Calculations on the (110) cubic Ta3Mo surface (Fm-3m) (9.2 Å thick film) with GGA-PBEsol yield a density of states within about 0.2 eV of the Fermi energy of 0.999 states/eV per atom.
With r2SCAN meta-GGA, we obtain for the (110) surface of Ir5Rh (Amm2) (3.5 Å film) a density of states within about 0.2 eV of the Fermi energy of 1.357 states/eV per atom.
Calculations on the (100) tetragonal BaAg3Sn surface (I4mm) (9.9 Å thick film) with GGA-PBEsol yield a density of states within about 0.2 eV of the Fermi energy of 0.602 states/eV per atom.
With r2SCAN meta-GGA, we obtain for the (001) orthorhombic PtAu5Cu6 surface (Immm) (5.9 Å thick film) a density of states within about 0.2 eV of the Fermi energy of 0.291 states/eV per atom.